Computed values

Within r2SCAN+rVV10, P3̄m1 Ag₂BaS₂(0001) deposited on F4̄3m SiGe(110) is found to have a work of separation per unit area of 0.966 J/m2, a shortest film–substrate distance of 2.20 Å and an interfacial dipole of -0.305 eV.
Fd3̄m Pd₁₃Te₃(100) deposited on F4̄3m BeTe(100) was studied in r2SCAN+rVV10 (remark: this method failed a lab check: work of separation), where its work of separation per unit area equals 1.86 J/m2.
Within r2SCAN+rVV10, Pm3̄m PrCd(110) deposited on Pnma SrY₂O₄(101) (remark: this method failed a lab check: work of separation) is found to have a work of separation per unit area of 0.852 J/m2.
P6₃/mmc WS₂(0001) deposited on P4/nmm LaOF(101) was studied in r2SCAN+rVV10, where its work of separation per unit area equals 0.350 J/m2, its shortest film–substrate distance equals 2.93 Å and its interfacial dipole equals 0.0498 eV.